Computed values

Calculations on a (11-20)-oriented surface of CuPt-type InGaAs2 (4.2 Å thick) with DFT-PBE yield an ionization potential (IP) of 5.11 eV.